Simulation summary

Crystal  Method  Remark  Result
Ti(HN(CH3)2)(N(CH3)2)CpN adsorbed on N/Ti-terminated TiN(100)  optB88-vdW//rev-vdW-DF2  the same calculation in rev-vdW-DF2 missed its lab check; some starts fell apart, so it may be short-lived  reaction energy to form it from solid titanium and gaseous CH$_4$, NH$_3$ and H$_2$ 5.97 eV
Al(C2H5) adsorbed on Al-terminated γ-TiAl(110)  RPBE//rev-vdW-DF2  the same calculation in rev-vdW-DF2 missed its lab check  formation energy with Al(s), CH$_4$(g) and H$_2$(g) as reference states 0.91 eV